{"formula": "molybdenum phosphide (MoP)", "sg": "P-6m2, hexagonal", "case": "free-standing 3.98 nm thick (0001) film, 25 atomic layers thick, Mo-terminated top and bottom, current in the [11-20] direction at 300 K", "xc": "PBEsol + non-self-consistent spin-orbit coupling on rescaled r²SCAN geometries", "remark": "not checked against measurements", "ballistic conductance per unit width for a Fermi level shift of -0.2 eV [G₀/nm]": 30.2, "ballistic conductance per unit width for a Fermi level shift of -0.1 eV [G₀/nm]": 31.3, "ballistic conductance per unit width for a Fermi level shift of +0.1 eV [G₀/nm]": 29.4, "ballistic conductance per unit width for a Fermi level shift of +0.2 eV [G₀/nm]": 28.7}
{"formula": "SnF4(001)", "case": "reaction Sn(CH3)4* → Sn vacancy + Sn(CH3)4(g) at a top Sn atom (originally bonded to 6 F), 1.65 nm² surface cell", "xc": "HSE06-D3(BJ)//r²SCAN+rVV10", "remark": "not checked against measurements; a state is an ion pair, not a neutral adsorbed molecule; a state may be metastable", "energy to desorb the etch product [eV]": 2.24}
{"formula": "one Ag atom on free-standing monolayer 1T-ZrS2 with one S vacancy in the upper face", "xc": "RPBE on r²SCAN+rVV10 geometries", "remark": "the same calculation in r2SCAN+rVV10 missed its lab check", "E_b at the lowest-energy site, relative to the free atom (positive = bound) [eV]": 1.81, "transition-state energy for penetration relative to the free atom [eV]": 1.16, "energy of the lowest-energy site referenced to the adatom on the pristine sheet [eV]": -0.94, "energy difference between the penetration transition state and an adatom on the pristine sheet, positive if the transition state is higher [eV]": 2.03}
{"formula": "the reaction cyclo[CCH2CH2CH(O)CHCH2CH2CH]* → cyclo[CCH(O)CH2CH2CCHCH2CH2]* + H* on Rh(211)", "xc": "optB88-vdW//rev-vdW-DF2", "remark": "not checked against measurements", "reaction energy with each species adsorbed separately [eV]": -0.19}
{"formula": "amorphous InGaZnO4", "case": "O atom (bonded to 3 In and 1 Ga; to 2 In and 1 Ga without the defect; 2.78 Å from the defect) at interstitial H (charge -1; as H on metal; nearest metals Zn at 1.8 Å, In at 2.0 Å, Ga at 2.8 Å, Ga at 3.1 Å and In at 3.2 Å)", "xc": "DFT-r2SCAN", "remark": "not checked against measurements; a learned potential made the glass; usually not the lowest form at this charge; without the cell's charged background, about 0.2 eV higher per unit of positive charge; with the core hole its sign may differ", "initial-state O 1s core-level shift (CLS) from the mean O binding energy in the defect-free film [eV]": 0.16, "initial-state O 1s core-level binding energy shift relative to the same atom in the defect-free structure [eV]": 0.32}
{"formula": "alpha-Al2O3", "case": "Pd-for-Al substitution (Pd_Al), using elemental reference phases for the atomic chemical potentials", "xc": "r²SCAN with HSE06 band edges", "remark": "not checked against measurements", "formation energy (E_F = E_g/2) [eV]": 8.37, "defect charge state q (E_F at midgap) [e]": -1}
{"formula": "amorphous In-Ga-Zn oxide (In:Ga:Zn = 1:3:6)", "case": "Ga atom (bonded to 4 O; 2.78 Å from the defect) at interstitial H (charge +1; as a hydroxyl; nearest metals Zn at 2.5 Å, Zn at 2.7 Å, In at 2.7 Å, Zn at 2.7 Å and Ga at 2.8 Å)", "xc": "HSE06 on r²SCAN geometries", "remark": "such values missed their lab check; a learned potential made the glass; includes a lasting rearrangement of the glass", "⁷¹Ga quadrupole coupling C_Q (eQV_zz/h) [MHz]": 22.5}
{"formula": "Cu adatom on S-covered Cu(111) (θ = 0.25 ML)", "xc": "DFT-PBEsol", "remark": "not checked against measurements; the added element's arrangement is assumed", "E_d (hopping, easiest direction) [eV]": 0.525}
{"formula": "clean Ru(0001)", "case": "(cyclopentadienyl)tris(dimethylamido)hafnium adsorbed on a full inhibitor layer of acetylacetone (enol) (bound by Hacac → C5H7O2* + ½ H2; 2.5 per nm²), less one molecule per cell,, 1.57 nm² supercell, gas pressure 10 Pa", "xc": "transition-state theory on rev-vdW-DF2//r²SCAN+rVV10", "remark": "not checked against measurements; with estimated vibrations", "log10 θ_eq of the intact molecule at 250 °C, neglecting reactions": -7.1}
{"formula": "zirconium oxide (ZrO2)", "sg": "Pca2_1, orthorhombic", "case": "Al-for-Zr substitution (Al_Zr)", "xc": "DD-RSH-CAM", "remark": "this method missed its lab check", "(-/+) defect level above the top of the valence band [eV]": 2.10, "(-/+) defect level below the bottom of the conduction band [eV]": 4.37}
{"formula": "bare W(110)", "case": "reaction Mo(cht)(CO)3 → C10H7MoO3* + H* (by C-H scission; Mo(cht)(CO)3 = tricarbonyl(cycloheptatriene)molybdenum) at a full inhibitor layer of acetylacetone (enol) (bound by Hacac → C5H7O2* + ½ H2; 2.7 per nm²), less one molecule per cell,, 1.48 nm² cell, gas at 10 Pa", "xc": "transition-state theory on r²SCAN+rVV10", "remark": "not checked against measurements; assumes that the H is carried off; with estimated vibrations", "log10(net TOF / s⁻¹) at 150 °C, without competing reactions": 4.2, "log10(net TOF / s⁻¹) at 250 °C, without competing reactions": 4.1, "log10(net TOF / s⁻¹) at 350 °C, without competing reactions": 4.1}
{"formula": "amorphous SiO2 at a coverage of 4.1 OH/nm² after conversion of one O-H* site to O-Mo(NᵗBu)₂(NMe₂)* by Mo(NᵗBu)₂(NMe₂)₂ with release of HNMe₂", "case": "reaction Mo(NtBu)2(NMe2)* + H2 → MoH(NtBu)(NHtBu)(NMe2)*, 1.45 nm² supercell", "xc": "optB88-vdW//r²SCAN+rVV10", "remark": "not checked against measurements; one patch of a glass that a learned potential made; the slab has a lower form", "activation energy from the adsorbed state [eV]": 1.52, "E_TS relative to the separated reactants [eV]": 1.42, "energy of the adsorbed products relative to the separated reactants, with surface annealing [eV]": 0.32}
{"formula": "diamond cubic Si", "sg": "Fd-3m", "case": "Ga on Si's site next to interstitial C, net spin 1 μB at charge 0 and 0 μB at charge -1, in a metastable form at charge 0", "xc": "DD-r²SCAN + one-dimensional multiphonon theory with HSE06 coupling", "remark": "other routes probably dominate; such values missed their lab check badly, and real capture can be far faster", "electron capture cross section by direct multiphonon emission at 300 K for the defect in charge state 0 [cm²]": 2.3e-18}
{"formula": "WSi2", "case": "step along [1-11] on the (110) surface, C11b structure, unreconstructed, one layer high, from the vicinal (3 2 -1) surface with terraces 9.8 Å wide, third lowest-energy edge termination in PBEsol at midway chemical potentials, whose least coordinated atom is W with 5 neighbours, with 1 fewer Si atom per period than the crystal and its terraces would have, mean over the W atoms with 8 neighbours within 3.13 Å", "xc": "DFT-PBEsol", "outward relaxation perpendicular to the vicinal surface relative to the bulk-terminated position [angstrom]": -0.09, "average bond length change relative to bulk [%]": -0.8, "occupied d-band center relative to the Fermi level [eV]": -2.35}
{"formula": "wurtzite AlN alloyed with Zn and Hf at 8.33% and 8.33% of the cation sites, respectively", "case": "(0001) film, ε_xx = ε_yy = -3%, single SQS cell (Al40Zn4Hf4N48), single ferroelectric domain", "xc": "DFT-r2SCAN", "remark": "not checked against measurements", "stiffness tensor element c11 [GPa]": 407, "stiffness tensor element c12 [GPa]": 180, "stiffness tensor element c13 [GPa]": 122, "stiffness tensor element c33 [GPa]": 400, "stiffness tensor element c44 [GPa]": 91}
{"formula": "w-Al0.67Sc0.33N(0001) capacitor (Al(001) electrodes, shorted, V = 0)", "case": "film thickness: 8 cation planes, alloy order: zigzag minority-cation chains, electrodes: fcc Al strained to the film, interfaces: abrupt, single domain, plane order: tail to head of P", "xc": "r²SCAN+rVV10", "remark": "not checked against measurements; an electrode reconstructed", "local density of states at the Fermi energy in cation plane 7 [per eV per cation]": 0.0057, "local density of states at the Fermi energy in cation plane 8 [per eV per cation]": 0.046}
{"formula": "AbA-BcB-CbC-BcB-stacked 4-layer MoS2", "case": "stacking order: bottom → top, anions: uppercase", "xc": "r²SCAN+rVV10", "remark": "not checked against measurements", "areal binding energy per interlayer interface [meV Å⁻²]": 22.20, "electrostatic potential jump from the vacuum below to the vacuum above [mV]": -55.8, "2D sheet polarization normal to the plane (positive toward the top) [pC/m]": -0.494}
{"formula": "β-Si3N4", "sg": "P63/m", "case": "Si on N's site next to a vacancy of N, charge -3, spin 1/2, on the N site with 3 Si at a mean 1.74 Å and the N site with 3 Si at a mean 1.74 Å, about C1 symmetry, nucleus: Si with 3 N at 1.85 to 1.90 Å and 1 Si at 2.34 Å, with the most spin", "xc": "DFT-HSE06", "spin density integrated over the atom's Voronoi cell [electrons]": 0.220, "PAW-sphere s spin population of the atom [electrons]": 0.036, "p-projected spin magnetization within the atom's PAW sphere [electrons]": 0.044, "d-projected spin magnetization within the atom's PAW sphere [electrons]": 0.016}
{"formula": "gaseous CrOF4", "case": "name: tetrafluorooxochromium", "xc": "ωB97M-V//ωB97X-D3(BJ)", "remark": "not checked against measurements", "electron affinity at the fixed neutral geometry [eV]": 5.38, "EA_ad [eV]": 5.75, "vertical detachment energy of the anion [eV]": 6.12}
{"formula": "CH3NH2 on (010)-oriented NiSi with a mixed Ni/Si terminating layer (crystal axes chosen so that b < a < c)", "xc": "r²SCAN+rVV10//rev-vdW-DF2", "remark": "the same calculation in rev-vdW-DF2 missed its lab check on binding energies", "harmonic Gibbs free energy of adsorption at 10 Pa and 200 °C [eV]": -0.36, "harmonic Gibbs free energy of adsorption at 10 Pa and 300 °C [eV]": -0.11, "harmonic Gibbs free energy of adsorption at 10 Pa and 400 °C [eV]": 0.14}
{"formula": "Ba-doped antipolar orthorhombic Pbca HfO2 with 3.12% Ba on the cation sites and 1.56% charge-compensating O vacancies on the O sites", "case": "epitaxially strained to the (001) plane of the polar phase at +1% biaxial strain, in its own lowest-energy orientation, single Hf31BaO63 SQS", "xc": "r²SCAN+rVV10", "average Bader charge per Ba atom [e]": 1.54, "average Bader charge per Hf atom [e]": 2.73, "average Bader charge per O atom [e]": -1.36}
{"formula": "Ge", "case": "B on a lattice site (B_Ge), charge state -1, free-carrier scattering neglected, defect concentration 1 × 10²⁰ cm⁻³", "xc": "PBEsol (partly with r²SCAN force constants) + T-matrix and Boltzmann transport", "remark": "the same calculation in r2SCAN missed its lab check on dopants that give free carriers; from a small supercell, whose images affect the defect strongly; the host's gap nearly or wholly closes in this functional", "κ_L reduction at 300 K [%]": 19, "thermal resistivity increment ΔW (300 K) [m K/kW]": 4.8}
{"formula": "Ni-Al compound NiAl", "sg": "Pm-3m, cubic", "case": "vacancy-mediated migration of W, Ni sublattice, paired with V_Ni, rich limits at the elemental references or the onset of spontaneous vacancy formation, other compounds not considered", "xc": "PBEsol on r²SCAN geometries", "remark": "the same calculation in r2SCAN missed its lab check; an upper bound; diffusion in real samples may be far faster", "activation energy for diffusion including vacancy formation in the nickel-rich limit [eV]": 3.68, "activation energy for diffusion including vacancy formation in the aluminum-rich limit [eV]": 2.57}
{"formula": "amorphous In-Ga-Zn-O (In:Ga:Zn = 5:1:6)", "case": "O atom (bonded to 2 In and 2 Zn; 2.90 Å from the defect) at an O vacancy holding two H (charge 0; as two H on metals; the missing O was bonded to 2 In and 1 Ga; nearest metals Ga at 1.8 Å, In at 2.1 Å, Zn at 3.0 Å, In at 3.2 Å and Zn at 3.4 Å)", "xc": "DFT-r2SCAN", "remark": "not checked against measurements; a learned potential made the glass; includes a lasting rearrangement of the glass; with the core hole its sign may differ", "initial-state O 1s core-level shift (CLS) from the mean O binding energy in the defect-free film [eV]": 0.07, "initial-state O 1s core-level binding energy shift relative to the same atom in the defect-free structure [eV]": -0.12}